DFT (PBEsol) run on CoRu in P4/mmm finished: atomic volume = 11.7 Å^3/atom
r²SCAN+rVV10 run on Ga₅AlP₃As₃ in P1, neutral Al antisite on the P site (site 3 of 3), simulation box of 36 atoms (remark: doubtful: the moment doesn't fit the electron count, so bands are partly filled on this k-mesh) finished: M_tot per cell = 0.561 μ_B, maximum site-projected spin moment = 0.067 μ_B
DFT (PBEsol) run on cristobalite-like BPO₄, substitutional Zn impurity at the B site, 20% Zn-doped finished: M_tot per cell = 1 μ_B, maximum site-projected spin moment = 0.113 μ_B
DFT (PBE) run on ZrTiNbN₃ (010) surface in Imm2, 8.9 Å thick film finished: specific surface energy = 1.29 J/m2